Simulation summary

Q: What does HSE06 give for melilite-type Ba2FeGe2O7?
A: The HSE06 mean altermagnetic band splitting is 0.000 eV.